Computed values

Crystal, Case, Theory, Remark, Thermochemical threshold at 0 K [eV]
the gas-phase dissociative ionization e⁻ + SiCl2(OSiH3) → SiCl2⁺ + SiH3O + 2 e⁻, -, B2GP-PLYP-D3(BJ)//ωB97X-D3(BJ), not checked against measurements, 13.42
gas-phase DEA reaction NiBr₂ + e⁻ → NiBr + Br⁻, -, r2SCAN-D4//ωB97X-D3(BJ), not checked against measurements, 0.39
reaction ZnCl₂(C₂H₄)(g) + e⁻ → ZnCl₂⁺(g) + C₂H₄(g) + 2e⁻, -, CCSD(T)//ωB97X-D3(BJ), not checked against measurements, 12.10
gas-phase dissociative ionization e⁻ + InCl3(NCMe) → InCl3 + MeCN⁺ + 2 e⁻, NCMe: acetonitrile, ωB97M-V//ωB97X-D3(BJ), not checked against measurements, 12.80
the gas-phase dissociative electron attachment e⁻ + MgClBr → MgBr + Cl⁻, -, CCSD(T)//ωB97X-D3(BJ), not checked against measurements, 1.20
ion-pair production in the gas phase (e + C₂F₅Br → CF₃CFBr⁺ + F⁻ + e), parent molecule: bromopentafluoroethane, PBE0-D3(BJ)//ωB97X-D3(BJ), not checked against measurements, 10.41
gas-phase dissociative electron attachment e⁻ + MoO2Cl(NEt2) → MoOCl(NEt2) + O⁻, -, r2SCAN-D4//ωB97X-D3(BJ), not checked against measurements; a ground state's spin is unsure, 5.33
gas-phase dissociative ionization e⁻ + TeEt2 → TeEt + C2H5⁺ + 2 e⁻, -, r2SCAN-D4//ωB97X-D3(BJ), not checked against measurements, 10.21